Calculated properties

the reaction Ir(CH2CHCH2)(CO)3* → Ir(CH2CCH2)(CO)3* + H* on Ir(111) precovered with 7.4 O per nm², 1.61 nm² cell by r2SCAN+rVV10//rev-vdW-DF2 (remark: the same calculation in rev-vdW-DF2 missed its lab check on clean surfaces' barriers; the barrier may be far too high, as the path may not begin at the reactant's lowest pose) -> apparent activation energy relative to the gas-phase reactant -2.49 eV, transition-state energy relative to that on the clean surface, both referenced to the gas phase 1.68 eV
*CH3CH2I → *C2H5 + *I on PF3*-precovered Ru(0001), 2.9 PF3* nm⁻², A = 1.02 nm² by rev-vdW-DF2 (remark: this method missed its lab check on clean surfaces' barriers; any barrier to entering the layer is left out) -> apparent activation energy relative to the gas-phase reactant -1.12 eV
surface step SiCl4* → SiCl3* + Cl* on the Ni termination of δ-Ni2Si(100) (cell axes b < a < c) covered beforehand with 5.7 CO per nm², A = 1.05 nm² by rev-vdW-DF2 (remark: this method missed its lab check on clean surfaces' barriers; the layer rearranges into a higher form than its reference, and a lower one may exist; any barrier to entering the layer is left out) -> apparent activation energy relative to the gas-phase reactant 0.14 eV
reaction MoCp(CO)2(NO)* → Mo(cyclo[CCHCHCHCH])(CO)2(NO)* + H* on Mo(110) precovered with 9.1 CO per nm², A = 1.75 nm² by RPBE//rev-vdW-DF2 (remark: the barrier may be too high, as the path starts above the reactants' lowest state; the layer rearranges into a higher form than its reference, and a lower one may exist; any barrier to entering the layer is left out) -> apparent activation energy relative to the gas-phase reactant 1.97 eV